Calculated properties

| Formula | Case | Method | Remark | Result |
|---|---|---|---|---|
| amorphous SiO2 with 4.1 F per nm² | etch step (*O)3SiF + Cl(g) → (*O)2SiClF + *O• (Cl• breaking the Si-O back bond, from the Si side), at a site where one Si atom starts bonded to F at 1.56, O at 1.61, O at 1.62, O at 1.63 Å, 1.45 nm² cell | transition-state theory on HSE06-D3(BJ)//r2SCAN+rVV10 | this method missed its lab check on barriers; one patch of a glass that a learned potential made; one site of one small amorphous model; semilocal DFT tends to lower or remove radicals' barriers; the surface is metastable, as it has a lower form | log10(k/s⁻¹) from the adsorbed state at 25 °C -8.1; log10(k/s⁻¹) from the adsorbed state at 250 °C 0.6; log10(k/s⁻¹) from the adsorbed state at 600 °C 5.3 |
| β-Si3N4(0001) with surface Si-H and NH densities of 6.0 and 6.0 nm⁻² | etch step (*N)2(*NH)SiH + HF(g) + NH3(g) → (*N)2SiHF···*NH2 + NH3(g) (HF adding across the Si-N back bond (to *NH), with NH3 as the proton's relay), 1.50 nm² slab model | transition-state theory on r2SCAN+rVV10 | this method missed its lab check on barriers; the products lie above the transition state | log10(k/s⁻¹) for barrier crossing from the adsorbed state at 25 °C -6.7; log10(k/s⁻¹) for barrier crossing from the adsorbed state at 250 °C 0.9; log10(k/s⁻¹) for barrier crossing from the adsorbed state at 600 °C 4.9 |